Simulation summary

With LDA, we obtain for LaYO₃ perovskite (space group 62 (Pnma), zero applied stress, pseudo-cubic basis with c ≥ b ≥ a) (remark: this method missed its lab check) a lattice constant a of 4.173 Å, a lattice constant b of 4.173 Å, a lattice constant c of 4.192 Å and a volume per formula unit of 72.95 Å³.
With r2SCAN+rVV10, we obtain for one adsorbed Al atom on an Mo(110) substrate a distance to the nearest Mo atom (at its lowest site) of 2.55 Å, a height above the clean surface's outermost atom (at its lowest site) of 1.93 Å, a Bader charge (at its lowest site) of 0.57 e and a magnitude of its Hirshfeld spin moment (at its lowest site) of 0.00 μB.
With r2SCAN+rVV10, we obtain for tetrakis(dimethylamido)hafnium adsorbed on a full inhibitor layer of trimethoxy(propyl)silane (bound by Si(nPr)(OMe)3 + H* → SiC5H13O2* + CH4O; 2.0 per nm²) on amorphous TiO₂ with 4.1 OH per 100 Å² of surface (supercell area of 1.46 nm²) (remark: not checked against measurements; one patch of a glass that a learned potential made) a molecular adsorption energy (negative if bound) of -0.89 eV.
With ωB97M-V//ωB97X-D3(BJ), we obtain for the gas-phase dissociative ionization e⁻ + LuCl2 → LuCl⁺ + Cl + 2 e⁻ (remark: not checked against measurements) a thermochemical threshold energy at 0 K of 11.57 eV.
With r2SCAN+rVV10, we obtain for SiCl₄ adsorbed on the fluorinated α-Al₂O₃(0001) surface with a bridging F density of 15.3 nm⁻² (0.73 intact molecules per nm²) (remark: not checked against measurements) an adsorption energy (negative if bound) of -0.33 eV.
Calculations on an Ir interstitial defect (Irᵢ) in diamond cubic Si in Fd-3m, No. 227 (net charge 0, electron spin 1/2, roughly Cs local symmetry) with HSE06 yield a net spin on all the Ir atoms of 0.19 electrons and a net spin on all the Si atoms of 0.81 electrons.
Calculations on an ordered monolayer of the thiol C11H24S (R-SH → RS* + H*, R = undecyl, H* on a surface anion) on clean (111) facet of Cu₂O (coverage 4.84 molecules nm⁻², 3 per surface cell) with BEEF-vdW on rev-vdW-DF2 geometries (remark: this kind of calculation missed its lab check; such changes were mostly too negative; a non-stoichiometric surface may be more stable; the molecules pull a cation off the surface, and may etch it) yield a change in work function on coating (the step in the vacuum level, with no band bending) of -1.53 eV.
Calculations on the B-P pair (B_Si–P_Si) in alpha-quartz SiO₂ (charge 0, C1 symmetry, local vibrational mode: the 3rd highest of 6, mainly a stretch of O-P) with r2SCAN (remark: its lab check passed, but had no case like this) yield a harmonic wavenumber of 1304 cm-1, a harmonic wavenumber (¹⁰B in place of ¹¹B at the defect's B) of 1306 cm-1 and a harmonic wavenumber (¹⁸O in place of ¹⁶O at an O 1.46 Å from the defect's P) of 1272 cm-1.
With r2SCAN with semicore states, we obtain for a Ga atom (bonded to 4 O at 1.86 to 1.90 Å) in a-In–Ga–Zn–O with cation ratio In:Ga:Zn = 1:3:2 (quenched sample no. 3, free of defects) (remark: such values missed their lab check; a learned potential made the glass) a quadrupole coupling C_Q of ⁷¹Ga of 31.2 MHz.
Calculations on perovskite LaScO3 ((001) film at -2% biaxial strain, space group P21/m, pseudocubic axes a ≤ b) with r2SCAN+rVV10 (remark: not checked against measurements) yield a lattice constant a of 3.961 Å, a lattice constant b of 3.961 Å, a lattice constant c of 4.112 Å, a volume per formula unit of 64.50 Å³, a mean bond angle at the anions that join octahedra of 148.9 degrees and a largest deviation of a cell angle from 90° of 0.9 degrees.
With r2SCAN, we obtain for interstitial boron at the coincidence boundary between NiAl(110) and the O-terminated (0001) surface of α-quartz SiO₂ (one impurity atom per 1.74 nm², near-coincidence match of 15:8 surface cells, in-plane rotation 30°, misfit accommodated by straining SiO₂ 2.9% and 0.8%) (remark: not checked against measurements; an idealized interface, with no sites tried inside the SiO2; the partner has distorted) a segregation energy from an interstitial site in bulk NiAl (negative if bound) (most stable site) of -3.26 eV.
With ωB97M(2) with measured sublimation enthalpies and rev-vdW-DF2's formation energy of the solid, we obtain for the reaction Pt(PF3)4(g) + SiH3N(CH3)2(g) → PtSi(s) + HN(CH3)2(g) + 4 PF3(g) + H2(g) (remark: the same calculation in ωB97M-V missed its lab check) a reaction enthalpy at 298 K of 0.77 eV.
With RPBE-D3//r2SCAN+rVV10, we obtain for Si₂H₆/fluorinated w-ZnO(10-10) (11.9 F nm⁻²) (0.75 intact molecules per nm²) (remark: not checked against measurements; the surface is metastable, as it has a lower form; at best metastable, as a reacted form is lower in r2SCAN+rVV10) an adsorption energy (negative if bound) of -0.44 eV.
Calculations on Al replacing In, plus added H, near the interface of an amorphous Al₂O₃ layer on amorphous In₃GaZn₂O₈ (at a depth of 0.1 Å in amorphous Al₂O₃ from interface 1) with HSE06 (remark: one site in one model; its depth differs with its charge; not checked against measurements) yield a binding energy (positive if bound) relative to a free H atom (charge +2 before and after) of 4.01 eV and a binding energy (positive if bound) relative to a free H atom (Fermi level at the VBM of amorphous In3GaZn2O8) of 5.10 eV.
With LAK on r2SCAN geometries, we obtain for a Ga atom (neighbours O at 1.81, 1.81 and 1.92 Å; nearest metal Zn at 2.55 Å; 3.02 Å from the defect) with the most spin in its sphere at an O vacancy holding one H (charge 0; as H on metal; the missing O was bonded to 2 Ga and 1 Zn; nearest metals Zn at 1.6 Å, Ga at 1.8 Å, Zn at 3.0 Å, Ga at 3.0 Å and Zn at 3.4 Å) in amorphous Ga-Zn oxide (Ga:Zn = 1:2) (remark: not checked against measurements; a learned potential made the glass; the isotropic part lacks core polarization; this form is never the stable one in HSE06) an isotropic ⁶⁹Ga hyperfine coupling of 1093 MHz, a principal ⁶⁹Ga hyperfine value (smallest in size) of 1017 MHz, a principal ⁶⁹Ga hyperfine value (middle in size) of 1024 MHz and a principal ⁶⁹Ga hyperfine value (largest in size) of 1238 MHz.
Calculations on gaseous CoCl2(NH2) (name: amidodichlorocobalt) with r2SCAN-D4//ωB97X-D3(BJ) (remark: not checked against measurements) yield a vertical ionization energy of 9.54 eV, an adiabatic ionization energy of 9.49 eV, a vertical electron affinity of 2.62 eV and an adiabatic electron affinity of 2.84 eV.
With r2SCAN on r2SCAN+rVV10 geometries, we obtain for a surface Ir atom (bonded to O and 9 Ir, and to N of the adsorbate; 1.1 Å below the adsorbate-free surface's top heavy atom; one of 2 alike) beside adsorbed atomic N on (2×2)-O_fcc/Ir(111) at θ_O = 0.25 (coverage 0.98 × 10¹⁴ cm⁻²) a Bader charge of Ir (ground state) of 0.42 e and a Bader charge of Ir (with the core hole, counting its charge) of 0.25 e.
Calculations on an O dangling bond (backed by one Al) near the interface of amorphous Al2O3 on monolayer MoS2 (0.3 Å into the amorphous Al2O3 from interface 2) with TASK (remark: one site in one model; a metastable level in HSE06; includes a wider rearrangement of the stack; the carrier is trapped on other atoms nearby; not converged with the cell's size; the same calculation in HSE06 missed its lab check) yield a transition level above valence band of monolayer MoS2 (+1/0) of 1.73 eV.
With PBEsol + Landauer transport, we obtain for the C54 TiSi2(001) / CsCl-type RhAl(110) junction (stacking order from bottom to top, 5:8 coincidence of surface cells, maximum strain 1%, 23° twist between close-packed rows of successive crystals, axes chosen so that a < b < c) (remark: the same calculation in r2SCAN missed its lab check on sharp joins of pure metals; an idealized interface) a specific resistance of 4.71 fΩ m², a mean electron reflection probability (incident from the lower TiSi2) of 72.3 %, a mean electron reflection probability (incident from the upper RhAl) of 65.3 % and a Landauer conductance per area of 0.1460 ×10¹⁵ S/m².
With harmonic transition-state theory on r2SCAN+rVV10//rev-vdW-DF2, we obtain for the reaction Ir(C2H4)(Cp)* → Ir(Cp)* + C2H4* on Al/Ir-terminated IrAl(110) (remark: the same calculation in rev-vdW-DF2 missed its lab check on barriers) a log10 of the forward rate constant in s⁻¹ (200 °C) of -0.5, a log10 of the forward rate constant in s⁻¹ (300 °C) of 2.1, a log10 of the forward rate constant in s⁻¹ (400 °C) of 3.9 and a log10 of the backward rate constant in s⁻¹ (300 °C, per site at unit coverages) of -3.1.
Calculations on the C11b WSi2(110) / 7 atomic planes of N-terminated rock-salt TaN(111) / C11b WSi2(110) junction (listed from the bottom up, matched at 3:7:3 surface cells, strained by up to 3.4%, each crystal's close-packed rows turned from the last one's by 19° then 19°) with LAK + Landauer transport (remark: the same calculation in r2SCAN missed its lab check on sharp joins of pure metals; an idealized interface; a layer is distorted or partly rebuilt; sensitive to the cell, as the crystal has few channels; a lower structure may exist) yield a specific resistance of 40.5 fΩ m², a mean electron reflection probability of 84.1 % and a Landauer conductance per area of 0.02075 ×10¹⁵ S/m².
With ωB97M-V//ωB97X-D3(BJ), we obtain for the gas-phase dissociation TiCpF3⁻ → TiF3 + Cp⁻ (remark: not checked against measurements) a dissociation energy at 0 K of 2.58 eV.
Calculations on the gas-phase reaction TiCl4(NMe3) → TiCl4 + NMe3 with a collision-limit estimate on PBE0-D3(BJ) (remark: not checked against measurements) yield a log10 of an upper bound on the high-pressure rate constant in s⁻¹ (200 °C) of 11.6 and a log10 of an upper bound on the high-pressure rate constant in s⁻¹ (300 °C) of 12.8.
With scalar-relativistic r2SCAN, we obtain for a free pair of neutral strontium and cadmium atoms (spin-polarized (unrestricted), lowest state found) a net number of unpaired spins (1.4 Å apart) of 2, a net number of unpaired spins (1.5 Å apart) of 2, a net number of unpaired spins (1.6 Å apart) of 2, a net number of unpaired spins (1.8 Å apart) of 2, a net number of unpaired spins (2 Å apart) of 2 and a net number of unpaired spins (2.2 Å apart) of 2.